Calculated properties

Formula & Case & Method & Remark & ⁷⁵As isotropic hfcc [MHz] & Axial component T of the As-75 hyperfine tensor (A∥ = a$_{iso}$ + 2T) [MHz] \\
\hline
gallium arsenide & (H$_{\mathrm{i}}$ + Se$_{\mathrm{As}}$) complex, charge +1, spin 1/2, about C3v symmetry, nucleus: As with 4 Ga at 2.42 to 2.46 Å, 3.63 Å from the atom with the most spin, mean of 3 alike & r2SCAN on HSE06 geometries & this charge is never the stable one; the isotropic part lacks core polarization; in a test radical the isotropic part was over 25% off the all-electron value & 18.9 & 1.60 \\